rhombohedral PbSiGe2 [R3m], (11-20) slab, 8.3-Å-thick slab; PBEsol+D3(BJ); theoretical electronic band gap: 0.00 eV
ZrTiSi2 [Pmn21], (100) surface, 5.6 Å film; RPBE; theoretical electronic band gap: 0.00 eV
monoclinic HfTiO4 [P2_1/c]; PBE; theoretical electronic band gap: 2.15 eV [experiment: HfTiO4 (orthorhombic, Pbcn): optical gap 3.42 eV (film, annealed, indirect allowed transition, XPS Hf:Ti 0.38:0.62, optical absorption)]
monoclinic TiSnS4 [P2/m], 2D form, 4-layer; PBE; theoretical electronic band gap: 0.00 eV
monoclinic Mo2SiGe [P2_1], (100) slab, 9.9-Å-thick slab; PBEsol; theoretical electronic band gap: 0.00 eV
trigonal MgZn3I8 [P-3m1]; LDA; theoretical electronic band gap: 2.00 eV
rutile SnO2, (100) slab, 11.9-Å-thick slab; PBE0@PBE; theoretical electronic band gap: 3.71 eV [experiment: bulk SnO2 (tetragonal, P42/mnm): band gap 3.54 eV (300 K)]
alpha-cristobalite-like CO2; HSE06@PBE; theoretical electronic band gap: 9.01 eV